## tetragonal K2Ca2PAs in P4mm
PBEsol results
electron effective mass: 0.26 m_0

## rhombohedral cesium bismuth sulfide (CsBiS2) in R3m
r2SCAN results
lowest ω_opt(Γ) (< 0 if imaginary): 36.13 1/cm
mean high-frequency relative permittivity: 6.949
static refractive index n(0) averaged over directions: 2.636

## tetragonal palladium iridium silicide (PdIr7Si4) in I-42m
WC results
average DOS within approximately ±0.4 eV of the Fermi level: 0.689 states/eV per atom

## CoAsO4 in C2/m, -1.2% biaxial strain in the (100) plane
r²SCAN+D3(BJ) results
energy relative to the unstrained structure: 5.167 meV atom⁻¹
mean in-plane stress (negative in compression): -6.811 GPa

## tetragonal Sr2Zn3Al5 intermetallic in P-4m2
r2SCAN results
bulk resistivity at room temperature: 18 μΩ cm

## tetragonal manganese arsenide (Mn2As) in P4/nmm, +1% uniaxial strain along [100]
r2SCAN results
remark: without LO-TO splitting
highest optical phonon frequency at Γ: 265 1/cm

## trigonal CaScLi2Ga2 intermetallic in P-3m1, +1.5% biaxial strain in the (0001) plane
HSE06 results
remark: without LO-TO splitting
highest optical phonon frequency at Γ: 380 1/cm

## rhombohedral Sn2GePb5 in R3m
PET-OMat-S (machine-learned potential) results
formation energy: 0.2 eV per atom

## AuGeAs2 in C2/m
PBEsol results
cell length a: 11.21 Å
unit-cell parameter b: 3.693 Å
lattice parameter c: 4.000 Å
calculated density: 8.912 g cm⁻³
mean nearest-neighbour (NN) spacing: 2.556 Å
lattice parameter β (conventional cell): 109.3 °

## cubic Ba2ZnCd intermetallic in Fm-3m
LDA results
theoretical energy gap: 0.0 eV

## Sn2GeSi5 in P-42m, +1.5% uniaxial strain along [110]
PBEsol on HSE06 bands + SOC results
isotropically averaged electron mobility μ_e at 300 K: 14960 cm²/(V s)
electron mobility along the stress direction at 300 K: 15670 cm²/(V s)
electron mobility μ_e at 300 K averaged over directions normal to the stress axis: 14600 cm²/(V s)

## Ra2YAsO6 in Fm-3m
HSE06 results
theoretical energy gap: 5.1 eV